Cl-covered InP(110) at a coverage of 1.4 Cl atoms/nm², starting from the clean surface, surface unit cell of 1.47 nm²; r2SCAN+rVV10 (remark: a rebuilt layer, which a real surface needn't reach); n_bb,broken per simulation cell: 4
initially clean Ru(0001) after adsorption of 4.0 I atoms per nm², surface unit cell of 0.76 nm²; r2SCAN+rVV10; n_bb,broken per simulation cell: 0
H-covered 4H-SiC(0001) face (H:Si = 1:1 in the top layer) after 1.0 H per nm² are replaced by Cl, surface unit cell of 0.98 nm²; r2SCAN+rVV10 (remark: on the hexagonally stacked one of this polytype's two terraces); n_bb,broken per simulation cell: 0